| compound | space group | case | theory | remark | result | experiment |
|---|---|---|---|---|---|---|
| wurtzite GaAs | - | on the lattice of AlAs | GFN1-xTB (tight binding) | - | elastic tensor component C44 24.81 GPa; Hill-averaged Poisson ratio 0.349; longitudinal sound velocity v_l (polycrystalline) 5.016 km s⁻¹; transverse elastic wave velocity in the polycrystal 2.414 km s⁻¹; Debye temperature from elastic wave velocities 289.7 K | unstrained GaAs (F-43m): Poisson's ratio = 0.24, longitudinal speed of sound = 5.09 km/s (298 K), transverse speed of sound = 3.35 km/s (300 K); unstrained GaAs (cubic, F-43m): Debye temperature = 344 K |
| Ga1 Ge2 Sb1 Te5 | P3m1 | +3% biaxial strain in the (0001) plane, other dimensions held | r2SCAN+rVV10 | doubtful | electronic DOS in a window of about ±0.2 eV centered on the Fermi energy 0.197 states/eV per atom | - |